Calculated properties

formula; symmetry; case; theory; remark; result
dolomite-type BaTi(BO3)2; -; conduction electrons; r2SCAN+SOC; -; "largest ratio of power factor to scattering time at room temperature 9.1 ×10¹⁰ W/(m K² s); largest ratio of power factor to scattering time at 600 K 16 ×10¹⁰ W/(m K² s); largest ratio of power factor to scattering time at 900 K 23 ×10¹⁰ W/(m K² s)"
BiAsTe3; P2_1/m, monoclinic; -; r2SCAN+SOC; The undoped crystal's own electrons and holes change the coefficient by 10 μV/K or more up to 10¹⁸ per cm³ at 300 K, up to 10²⁰ at 600 K and up to 10²⁰ at 900 K, and the second set's often at heavier doping and lower temperature too. Those values, of which some even have their sign reversed, hang on the gap, and on giving electrons and holes the same relaxation time. r2SCAN usually makes a gap too narrow. HSE06 gives these bands a gap of 0.40 eV; "intrinsic Seebeck coefficient along the direction of highest electrical conductivity at room temperature -81 μV/K; intrinsic Seebeck coefficient along the direction of highest electrical conductivity at 600 K -127 μV/K; intrinsic Seebeck coefficient along the direction of highest electrical conductivity at 900 K -121 μV/K; Seebeck coefficient α without doping (second most conductive axis, T = 300 K) 30 μV/K; Seebeck coefficient α without doping (second most conductive axis, T = 600 K) -40 μV/K; Seebeck coefficient α without doping (second most conductive axis, T = 900 K) -50 μV/K"
SrZnOTe; P63mc; at 300 K; r2SCAN; -; "median MFP of heat-carrying phonons 23 nm; thermal-conductivity-weighted median phonon group velocity 1.9 km s⁻¹; median τph (heat carriers) 12 ps"
MnNb2O6; Pbcn, orthorhombic; absolute temperature 600 K; r2SCAN+U; -; "frequency below which phonons contribute 50% of κL in 100 nm grains 80 cm⁻¹; frequency below which phonons contribute 90% of κL in 100 nm grains 264 cm⁻¹"
CsAlH4; Pnma, orthorhombic; conduction electrons; r2SCAN+SOC; -; "Seebeck coefficient at 600 K and a carrier concentration of 1e+18 cm⁻³ -727 μV/K; Seebeck coefficient at 600 K and a carrier concentration of 1e+19 cm⁻³ -529 μV/K; Seebeck coefficient at 600 K and a carrier concentration of 1e+20 cm⁻³ -332 μV/K; Seebeck coefficient at 600 K and a carrier concentration of 1e+21 cm⁻³ -140 μV/K"
cubic perovskite RbPbCl3; Pm-3m, cubic; -; r2SCAN+SOC; -; "intrinsic carrier concentration at 600 K 2.3e+14 cm^-3; intrinsic carrier concentration at 900 K 1.4e+16 cm^-3"
BiAlGeO5; C2/c; -; r2SCAN; has imaginary modes; "minimum phonon frequency (negative if imaginary) -29 cm⁻¹; highest phonon frequency ω_max 839 cm⁻¹; highest LO phonon frequency at Γ 835 cm⁻¹"
Pb2(HF2)(PF6)F2; P-1, triclinic; -; r2SCAN and r2SCAN+rVV10; -; static dielectric constant ε0 12.9
1T-ZrSe2; P-3m1, trigonal; -; HSE06+SOC; -; "intrinsic thermopower at 600 K with a scattering rate proportional to the density of states 409 μV/K; intrinsic thermopower at 900 K with a scattering rate proportional to the density of states 286 μV/K"
cubic PbZrO3; Pm-3m, cubic; hole-type charge carriers; HSE06+SOC; -; "Seebeck coefficient at room temperature and a carrier concentration of 1e+18 cm⁻³ 521 μV/K; Seebeck coefficient at room temperature and a carrier concentration of 1e+19 cm⁻³ 326 μV/K; Seebeck coefficient at room temperature and a carrier concentration of 1e+20 cm⁻³ 157 μV/K; Seebeck coefficient at room temperature and a carrier concentration of 1e+21 cm⁻³ 104 μV/K"
HoTe3; Cmcm; -; r2SCAN+SOC; The undoped crystal's own electrons and holes change the coefficient by 10 μV/K or more up to 10²¹ per cm³ at 300 K, up to 10²¹ at 600 K and up to 10²¹ at 900 K, and the second set's often at heavier doping and lower temperature too. Those values, of which some even have their sign reversed, hang on the overlap, and on giving electrons and holes the same relaxation time. r2SCAN can close a real gap; "intrinsic carrier concentration at room temperature 4.5e+21 cm^-3; intrinsic carrier concentration at 600 K 4.5e+21 cm^-3; intrinsic carrier concentration at 900 K 4.5e+21 cm^-3"
BaCo2F6; P-31m; -; r2SCAN+U; -; "E above hull 34 meV/atom; ρ 4.33 g/cm3"
BaYCuS3; Cmcm, orthorhombic; -; r2SCAN; -; "Frohlich mass (hole) 0.92 m₀; Frohlich mass (electron) 0.63 m₀"
tau-MnAl; P4/mmm; -; r2SCAN; -; "1D u_rms(Mn) at 298 K 0.068 angstrom; 1D u_rms(Al) at 298 K 0.071 angstrom"
La2IrAu3Ge4; P4mm, tetragonal; -; PBEsol+SOC; -; resistivity ρ at 300 K 31.0 uOhm cm
MgB; R-3m, rhombohedral; -; r2SCAN+rVV10; -; "1D u_rms(Mg) at 298 K 0.082 angstrom; 1D u_rms(B) at 298 K 0.070 angstrom"